Computed values

Mo3 Ru1(321) (#223) by DFT-r2SCAN → surface energy 3.0 J/m^2